Computed values

* YCoOsGe2 (I-4m2): GGA-PBEsol near-Fermi-level density of states (DOS, window half-width ≈ 0.2 eV) 0.462 states/eV per atom
* ZrCu3S4 (P-43m): TM near-Fermi-level density of states (DOS, window half-width ≈ 0.2 eV) 1.044 states/eV per atom
* Ba2CoCuN (P4/mmm): MS0 near-Fermi-level density of states (DOS, window half-width ≈ 0.2 eV) 0.442 states/eV per atom
* TaNbW2 (Pmmm): rSCAN near-Fermi-level density of states (DOS, window half-width ≈ 0.2 eV) 0.717 states/eV per atom, ⟨vF⟩ 6.597 10⁵ m/s
* Zr2Mo2C3N (R-3m): HSE06 hybrid DFT near-Fermi-level density of states (DOS, window half-width ≈ 0.2 eV) 0.206 states/eV per atom
* Ge3SnC4 (Pm): LAK near-Fermi-level density of states (DOS, window half-width ≈ 0.2 eV) 0.222 states/eV per atom
* TiNiZn5 (P4/mmm), +1.6% biaxial strain in the (001) plane: MS1 near-Fermi-level density of states (DOS, window half-width ≈ 0.2 eV) 0.396 states/eV per atom
* MgZrAu (P-62m): DFT-LDA near-Fermi-level density of states (DOS, window half-width ≈ 0.2 eV) 0.752 states/eV per atom
* Pd6Cu2B (Fm-3m), (001) in-plane biaxial strain of +2%: GGA-PBEsol near-Fermi-level density of states (DOS, window half-width ≈ 0.2 eV) 0.619 states/eV per atom, avg. in-plane stress (+ = tension) 2.456 GPa
* CrW3C2N2 (P3m1): r2SCAN meta-GGA near-Fermi-level density of states (DOS, window half-width ≈ 0.2 eV) 0.328 states/eV per atom, Hill shear modulus 263.2 GPa, polycrystalline Young's modulus (Hill) 642.6 GPa, C11 694.0 GPa, C12 186.7 GPa, C13 215.3 GPa
* FePb (P6/mmm), up-up-down spin configuration: PBEsol+SOC near-Fermi-level density of states (DOS, window half-width ≈ 0.2 eV) 1.216 states/eV per atom, maximum spin magnetic moment on a single atom 2.055 μ_B, maximum absolute local orbital moment 0.102 μ_B, energy relative to the FM-initialized state 171.3 meV per Fe atom
* Ni6AlTe2 (I4mm): MS1 (remark: doubtful: the average over energy may be far from the value at the Fermi level itself, and can even change the other way) near-Fermi-level density of states (DOS, window half-width ≈ 0.2 eV) 0.608 states/eV per atom